First-principles data

According to HISS, tetragonal MoWO4 (molybdenum tungsten oxide) (P4/mmm, no. 123) has a calculated band gap of 2.63 eV.